At the PBE0-D3(BJ)/SMD//B3LYP-D4 with no outer waters level, the aqueous conversion of [In(HS)(H2O)5]²⁺ (distorted octahedral, singlet) to [In(HS)(H2O)4]²⁺ (trigonal bipyramidal, singlet) (balanced by liquid water; ligand, in any protonation state: sulfide) (remark: not checked against measurements) shows a ΔG°(25 °C) of 18.0 kJ/mol.